Calculated properties

crystal, case, functional, remark, E_B(Al 2p3/2) − E_B(substrate Al 2p3/2) [eV]
pristine α-Al2O3(0001), "surface Al atom (bonded to 3 O, and to P of the adsorbate; 0.3 Å above the adsorbate-free surface's top heavy atom) beside intact adsorbed PH3, adsorbed at an areal density of 0.73/nm²", HSE06 ΔSCF on r2SCAN+rVV10 geometries, "its lab check passed, but had no case like this", -0.18